Computed values

Crystal  Symmetry  Case  Method  Minimum Ce–O interatomic distance in charge state +1 [Å]  Magnitude of the Ce displacement from its lattice site for defect charge +1 [Å]
ordered Mg₀.₅Zn₀.₅O  Pmc2₁  Ce substitutional on Zn, chemically ordered alloy  DFT-r2SCAN  2.22  0.09